First-principles data

| compound | space group | system | functional | remark | net spin magnetization integrated over the cell [μ_B] | highest spin moment of any atom [μ_B] |
|---|---|---|---|---|---|---|
| CsMgAgS₂ (cesium magnesium silver sulfide) | Cmme, No. 67 | neutral vacancy on the magnesium sublattice, cell size N_atoms = 30 | r²SCAN | doubtful: the moment doesn't fit the electron count, so bands are partly filled on this k-mesh | 1.667 | 0.273 |
| PdFeCl₄ (palladium iron chloride) | I-4, No. 82 | substitutional chromium impurity at the iron site, 1 out of 4 | PBEsol | doubtful: the moment doesn't fit the electron count, so bands are partly filled on this k-mesh | 14.94 | 3.394 |
| Sc2GaAl2N5 | R3m | Cd substituting for Al (site 2 of 2), 1 in 8 | r²SCAN | - | 1 | 0.118 |
| Au4FBr3 | Cmm2 | Pt substituting for Au (next to 2 Br), 1 in 16 | rVV10 | doubtful | 0.242 | 0.083 |
| HgRhF₆ (mercury rhodium fluoride) | R-3, No. 148 | neutral rhodium self-interstitial, cell size N_atoms = 32 | r²SCAN | - | 1 | 0.212 |
| MnCs₂F₂Cl₄ | I4/mmm, No. 139 | neutral vacancy on the fluorine sublattice, cell size N_atoms = 36 | r²SCAN+rVV10 | - | 13 | 3.468 |
| MgCdZn₄Te₆ (magnesium cadmium zinc telluride) | P1, No. 1 | neutral hydrogen at an interstitial site, cell size N_atoms = 36 | r²SCAN+D3(BJ)-ATM | - | 1 | 0.142 |
| Sr₂Cs₂AsSb | P4mm, No. 99 | neutral vacancy on the cesium sublattice (14-fold site), cell size N_atoms = 24 | HISS | - | 1 | 0.174 |